Computed values

- Mo2CrPtN (P4/mmm), Mo(Pt)^0, supercell of 30 atoms: SOGGA11 D(E) averaged from about 0.4 eV below to about 0.4 eV above E_F 0.915 states/eV per atom, spin polarization around the Fermi energy 2.31 %, total magnetization of the cell 5.782 Bohr magnetons, maximum site-projected spin moment 1.731 Bohr magnetons
- Yb2SnGe2 (P4/mbm), Zn(Ge), on 1 of 12 sublattice sites: GGA-PBEsol (remark: doubtful: two programs disagree under PBEsol) D(E) averaged from about 0.4 eV below to about 0.4 eV above E_F 4.127 states/eV per atom
- Cu9Al2Ge (P4/mmm): r2SCAN+D3(BJ) D(E) averaged from about 0.4 eV below to about 0.4 eV above E_F 0.280 states/eV per atom
- Ta3V4Sn (P4/mmm): r²SCAN D(E) averaged from about 0.4 eV below to about 0.4 eV above E_F 1.099 states/eV per atom
- Y2VIr2Rh (C2/m): optPBE-vdW D(E) averaged from about 0.4 eV below to about 0.4 eV above E_F 0.632 states/eV per atom, energy relative to the composition-weighted average of Y2VIr3 and Y2VRh3 in their R-3m forms -5.305 meV per atom
- Rh7Ga (Fm-3m), In substituting for Ga, 1 in 4: rev-vdW-DF2 D(E) averaged from about 0.4 eV below to about 0.4 eV above E_F 1.069 states/eV per atom
- Hf2Al (I4/mcm), Si(Al), 25% Si doping: mBEEF D(E) averaged from about 0.4 eV below to about 0.4 eV above E_F 0.901 states/eV per atom
- CaCu2Al2 (P4/nmm), V(Al)^0 (5-fold site), supercell of 30 atoms: r²SCAN D(E) averaged from about 0.4 eV below to about 0.4 eV above E_F 0.445 states/eV per atom
- ZrMnGa5 (P4/mmm), Pb substituting for Ga (12-fold site), 1 in 20: SOGGA11 D(E) averaged from about 0.4 eV below to about 0.4 eV above E_F 0.579 states/eV per atom, maximum site-projected spin moment 0.000 Bohr magnetons
- Pt4PdNi3Ge8 (Cm), Co(Ni) (site 3 of 3), on 1 of 6 sublattice sites: HSE06 D(E) averaged from about 0.4 eV below to about 0.4 eV above E_F 0.205 states/eV per atom
- Sc2NiIn (P4/mmm), neutral Sc interstitial, 32-atom cell: SOGGA11 D(E) averaged from about 0.4 eV below to about 0.4 eV above E_F 0.679 states/eV per atom
- TiMo2Si2C5 (R3m), V(Ti)^0, supercell of 40 atoms: HSE06 D(E) averaged from about 0.4 eV below to about 0.4 eV above E_F 0.274 states/eV per atom
- Ta3Nb2TiC6 (P1), neutral Ta vacancy (site 3 of 3), 24-atom cell: HSE06 D(E) averaged from about 0.4 eV below to about 0.4 eV above E_F 0.218 states/eV per atom
- Nb6MoSn (Pm-3), Pb(Sn), on 1 of 4 sublattice sites: HSEsol D(E) averaged from about 0.4 eV below to about 0.4 eV above E_F 0.553 states/eV per atom
- NbCo4Al (F-43m): HSE06 D(E) averaged from about 0.4 eV below to about 0.4 eV above E_F 0.254 states/eV per atom, spin polarization around the Fermi energy -28.17 %, maximum site-projected spin moment 1.972 Bohr magnetons
- CaCd3O4 (P4/mmm), Sb(Cd) (site 2 of 2), 8.33% Sb doping: GGA-PBEsol D(E) averaged from about 0.4 eV below to about 0.4 eV above E_F 0.055 states/eV per atom
- ZnAl3 (C2/m), In(Zn), on 1 of 9 sublattice sites: rMS-RPBEl D(E) averaged from about 0.4 eV below to about 0.4 eV above E_F 0.363 states/eV per atom
- TaNbSi2P2 (P4mm), As(P) (next to 4 Nb, 4 P and 1 Ta), on 1 of 16 sublattice sites: r2SCAN+SOC D(E) averaged from about 0.4 eV below to about 0.4 eV above E_F 0.220 states/eV per atom
- IrBi3O7 (Cmcm), Cl(O) (site 2 of 4), on 1 of 28 sublattice sites: BEEF-vdW D(E) averaged from about 0.4 eV below to about 0.4 eV above E_F 0.368 states/eV per atom
- MnFe2Pd2Ni7 (P-4m2), Au(Pd), on 1 of 8 sublattice sites: r2SCAN+rVV10 D(E) averaged from about 0.4 eV below to about 0.4 eV above E_F 0.552 states/eV per atom, spin polarization around the Fermi energy -49.62 %, total magnetization of the cell 63.72 Bohr magnetons, maximum site-projected spin moment 3.884 Bohr magnetons
- RuNiGaAl (Pmmm), V(Ga)^0, supercell of 32 atoms: vdW-DF3-opt1 D(E) averaged from about 0.4 eV below to about 0.4 eV above E_F 0.272 states/eV per atom
- ordered W0.2Mo0.8N (P-6m2), C(N) (site 3 of 3), on 1 of 20 sublattice sites: r²SCAN D(E) averaged from about 0.4 eV below to about 0.4 eV above E_F 0.538 states/eV per atom
- Ag8Sn (I4/mmm): HSE06 (remark: doubtful) D(E) averaged from about 0.4 eV below to about 0.4 eV above E_F 0.221 states/eV per atom
- Mg2ZrPt3 (P-3m1), V(Pt)^0 (next to 5 Mg and 3 Zr), supercell of 36 atoms: HSE06 D(E) averaged from about 0.4 eV below to about 0.4 eV above E_F 0.389 states/eV per atom
- Zr3C2O (C2/m): AM05 D(E) averaged from about 0.4 eV below to about 0.4 eV above E_F 0.273 states/eV per atom
- Fe3PdNi4 (Pmma), neutral Pd-on-Fe antisite (site 1 of 3), 32-atom cell: WC D(E) averaged from about 0.4 eV below to about 0.4 eV above E_F 0.889 states/eV per atom, spin polarization around the Fermi energy -53.34 %, total magnetization of the cell 42.02 Bohr magnetons, maximum site-projected spin moment 2.831 Bohr magnetons
- Pd11SiIn4 (Cm), close pair: HSE12s D(E) averaged from about 0.4 eV below to about 0.4 eV above E_F 0.265 states/eV per atom
- Sc3IrGa5 (P31m), V(Ga)^0 (12-fold site), supercell of 27 atoms: r2SCAN+SOC D(E) averaged from about 0.4 eV below to about 0.4 eV above E_F 0.405 states/eV per atom
- Sc3SeS2 (Immm), V(Se)^0, supercell of 30 atoms: HSE06 D(E) averaged from about 0.4 eV below to about 0.4 eV above E_F 0.459 states/eV per atom
- Ag4GeSb3Te8 (R-3m): r2SCAN+SOC D(E) averaged from about 0.4 eV below to about 0.4 eV above E_F 0.275 states/eV per atom
- Sc2IrCrO8 (Cmmm): LAK D(E) averaged from about 0.4 eV below to about 0.4 eV above E_F 0.277 states/eV per atom, spin polarization around the Fermi energy 67.70 %, maximum site-projected spin moment 1.698 Bohr magnetons
- Zr3MoRh2 (P-3m1), Au(Rh) (site 1 of 3), on 1 of 12 sublattice sites: GGA-PBEsol D(E) averaged from about 0.4 eV below to about 0.4 eV above E_F 0.607 states/eV per atom